bare amorphous Al2O3, surface O atom (bonded to 3 Al; 3.2 Å below the adsorbate-free surface's top heavy atom) beside reacted MeOH (split into CH3O (on Al) and H (on O)), coverage 0.90 per nm²
functional: r2SCAN+rVV10
remark: one small patch, and a learned potential made the glass; other products may be lower
smallest bond length d(O–Al): 1.80 Å
longest O–Al bond length: 1.96 Å